DFT results

compound, symmetry, system, method, remark, result, experiment
NbPt12Al3, P4/mmm, "indium substituting for aluminum (In_{Al}) (site 2 of 2), sublattice concentration 1/6", optB88-vdW, -, average DOS within approximately ±0.4 eV of the Fermi level 0.468 states/eV per atom, -
Zr3NiCu2Al3, P31m, "zinc substituting for copper (Zn_{Cu}), sublattice concentration 1/6", mBEEF, -, average DOS within approximately ±0.4 eV of the Fermi level 0.490 states/eV per atom, -
Y2ZnAl, Amm2, "cadmium substituting for zinc (Cd_{Zn}), sublattice concentration 1/6", PBEsol, -, average DOS within approximately ±0.4 eV of the Fermi level 1.005 states/eV per atom, -
Ti4As3, I-43d, -, PBEsol, -, average DOS within approximately ±0.4 eV of the Fermi level 0.783 states/eV per atom, -
Au3Sb2, P21/c, "Ga substituting for Au (6-fold site), 1 in 18", r²SCAN, -, average DOS within approximately ±0.4 eV of the Fermi level 0.349 states/eV per atom, -
CaMg2Pt, Pnma, "indium substituting for magnesium (In_{Mg}), sublattice concentration 1/16", r2SCAN+SOC, -, average DOS within approximately ±0.4 eV of the Fermi level 0.445 states/eV per atom, -
YNi2GeP, I4mm, -, HSE06, -, average DOS within approximately ±0.4 eV of the Fermi level 0.318 states/eV per atom, -
CaNi4Sb2, P42/mnm, "neutral Ca vacancy, 28-atom cell", BLYP, -, average DOS within approximately ±0.4 eV of the Fermi level 0.852 states/eV per atom, -
Ca2Cu4AlGe3, C222, "gold substituting for copper (Au_{Cu}) (site 3 of 3), sublattice concentration 1/12", HSEsol, -, average DOS within approximately ±0.4 eV of the Fermi level 0.318 states/eV per atom, -
LaMnNP, P4/nmm, "neutral lanthanum monovacancy (V_{La}), 32-atom simulation cell", PBEsol, -, average DOS within approximately ±0.4 eV of the Fermi level 0.407 states/eV per atom; degree of spin polarisation around E_F 2.68 %; total magnetization of the cell 11.69 Bohr magnetons; largest atomic spin magnetic moment 1.499 Bohr magnetons, -
Y5AuSe4, I4/m, "La substituting for Y (next to 2 Au and 4 Se), 1 in 20", r2SCAN+SOC, -, average DOS within approximately ±0.4 eV of the Fermi level 0.442 states/eV per atom, -
Sr6TaO8, Fm-3m, "lead substituting for strontium (Pb_{Sr}), sublattice concentration 1/12", r2SCAN+SOC, -, average DOS within approximately ±0.4 eV of the Fermi level 0.041 states/eV per atom, -
TiWP2, P-3m1, -, r²SCAN, -, average DOS within approximately ±0.4 eV of the Fermi level 0.444 states/eV per atom, -
La8SnSb3Te4, R-3m, -, PBEsol, -, average DOS within approximately ±0.4 eV of the Fermi level 0.429 states/eV per atom, -
Fe3Ni20B6, Fm-3m, "neutral oxygen interstitial (O_{i}), 29-atom simulation cell", LDA, -, average DOS within approximately ±0.4 eV of the Fermi level 0.848 states/eV per atom; degree of spin polarisation around E_F -12.69 %; total magnetization of the cell 10.87 Bohr magnetons; largest atomic spin magnetic moment 2.757 Bohr magnetons, -
ordered LaAu2Ga1.5Al0.5, C222, -, r²SCAN, -, average DOS within approximately ±0.4 eV of the Fermi level 0.460 states/eV per atom, -
alpha-NbPd3, -, "lead substituting for niobium (Pb_{Nb}), sublattice concentration 1/9", rev-vdW-DF2, -, average DOS within approximately ±0.4 eV of the Fermi level 0.512 states/eV per atom, -
Au5Ga2Ge2, C2/m, "silicon substituting for gallium (Si_{Ga}), sublattice concentration 1/6", r²SCAN, -, average DOS within approximately ±0.4 eV of the Fermi level 0.350 states/eV per atom, -
Be12Ti, C2/m, "neutral Be vacancy (10-fold site), 26-atom cell", r²SCAN, -, average DOS within approximately ±0.4 eV of the Fermi level 0.207 states/eV per atom, -
PdNb2S6, C2/m, -, r2SCAN+SOC, -, average DOS within approximately ±0.4 eV of the Fermi level 0.135 states/eV per atom, -
ordered TiNiGe0.75Si0.25, Pm, "iron substituting for nickel (Fe_{Ni}) (site 1 of 4), sublattice concentration 1/8", HSE06, -, average DOS within approximately ±0.4 eV of the Fermi level 0.269 states/eV per atom; degree of spin polarisation around E_F -19.94 %; total magnetization of the cell 2.028 Bohr magnetons; largest atomic spin magnetic moment 2.877 Bohr magnetons, -
cubic perovskite SrFeO3, Pm-3m, -, MS-B86bl, -, average DOS within approximately ±0.4 eV of the Fermi level 0.217 states/eV per atom; degree of spin polarisation around E_F -22.89 %; largest atomic spin magnetic moment 3.043 Bohr magnetons, "ordered moment = 2.7 μB (perovskite, for Fe, 77 K, helical spin structure)"
Fe3Co4Si, I4/mmm, -, PBEsol, -, average DOS within approximately ±0.4 eV of the Fermi level 0.834 states/eV per atom; degree of spin polarisation around E_F -51.98 %; largest atomic spin magnetic moment 2.716 Bohr magnetons, -
Sr3Zr2RuO9, P4/mmm, "neutral O interstitial, 30-atom cell", r²SCAN, -, average DOS within approximately ±0.4 eV of the Fermi level 0.143 states/eV per atom; degree of spin polarisation around E_F -83.54 %; total magnetization of the cell 6.082 Bohr magnetons; largest atomic spin magnetic moment 1.257 Bohr magnetons, -
Mg3Zn8Sn, P3m1, "neutral magnesium on the zinc site (Mg_{Zn}) (site 2 of 4), 36-atom simulation cell", vdW-DF2, -, average DOS within approximately ±0.4 eV of the Fermi level 0.311 states/eV per atom, -
Mg2Sc2Au2AgZn, P-4m2, "neutral Mg-on-Au antisite (site 1 of 2), 32-atom cell", r²SCAN, -, average DOS within approximately ±0.4 eV of the Fermi level 0.489 states/eV per atom, -
Sr2PdNiAs4, Pm, "silver substituting for palladium (Ag_{Pd}), sublattice concentration 1/4", r²SCAN, "doubtful: the average over energy may be far from the value at the Fermi level itself, and can even change the other way", average DOS within approximately ±0.4 eV of the Fermi level 0.399 states/eV per atom, -
ordered Hf0.625Ti0.375C, P1, "neutral titanium monovacancy (V_{Ti}) (site 1 of 3), 48-atom simulation cell", r2SCAN+SOC, -, average DOS within approximately ±0.4 eV of the Fermi level 0.220 states/eV per atom, -
ZrTi2AgN, P4/mmm, "hafnium substituting for zirconium (Hf_{Zr}), Hf doping level: 25%", PBEsol, -, average DOS within approximately ±0.4 eV of the Fermi level 0.787 states/eV per atom, -
HfSnTe4, P3m1, "indium substituting for tin (In_{Sn}), sublattice concentration 1/4", LDA, -, average DOS within approximately ±0.4 eV of the Fermi level 0.418 states/eV per atom, -
AgGa2Al5, C2/m, -, HSE06, -, average DOS within approximately ±0.4 eV of the Fermi level 0.302 states/eV per atom, -
Ti3Sn, Pm-3m, "sodium substituting for tin (Na_{Sn}), sublattice concentration 1/8", r2SCAN-L, -, average DOS within approximately ±0.4 eV of the Fermi level 1.388 states/eV per atom, -